Within PBEsol on r2SCAN geometries, Ge impurity in Ta2C in P-3m1 (Δμi ≤ 0 and vacancy E_f ≥ 0 as the only bounds on the rich limits, no limits from other compounds) (remark: the same calculation in r2SCAN missed its lab check) is found to have an equilibrium activation energy Q for diffusion via Ta vacancies in the Ta-rich limit, measured from its lowest-energy site of 8.89 eV and an equilibrium Ea for Ta-vacancy-assisted diffusion from the ground-state site, C-rich of 7.57 eV.